Computed values

| formula | space group | functional | wavelength at the reflectance minimum [nm] | dip reflectivity R_dip [%] |
|---|---|---|---|---|
| BaCa3Al8 | No. 160 | r2SCAN meta-GGA | 530 | 55 |
| Ag2ZrIn | No. 99 | r2SCAN meta-GGA | 550 | 43 |
| NbMnPd6 | P4/mmm | r2SCAN meta-GGA | 420 | 61 |
| V6MoIr | No. 38 | r2SCAN meta-GGA | 460 | 55 |
| Ta2AuC | No. 194 | r2SCAN meta-GGA | 470 | 45 |
| V2CSe2 | No. 166 | r2SCAN+rVV10 | 400 | 43 |
| SrCaSn2 | No. 123 | r2SCAN meta-GGA | 470 | 40 |
| LaAlSn | No. 187 | r2SCAN meta-GGA | 460 | 44 |